DFT results

At the DFT-PBEsol level, a neutral francium vacancy in hexagonal FrYO2 (space group P63/mmc, no. 194) (32-atom cell) (remark: doubtful: the moment doesn't fit the electron count, so bands are partly filled on this k-mesh) shows a total spin magnetic moment of the cell of 0.541 μB and a maximum atom-resolved spin moment of 0.043 μB.
At the DFT (r2SCAN) level, PrCu2Sn2 (space group P4/nmm) shows an E_form of -0.48 eV atom⁻¹.